Simulation summary

Compound & Symmetry & Case & Functional & Closest Ar-Mo contact [Å] & Closest Ar-Si contact [Å] & Shortest distance from Ar to any Mo site of the undistorted host lattice [Å] \\
\hline
Mo$_{3}$Si & Pm$\bar{3}$n & interstitial argon atom, energetically preferred site, Ar with 3 Mo and 2 Si neighbors & DFT-r2SCAN & 2.23 & 2.51 & 1.73 \\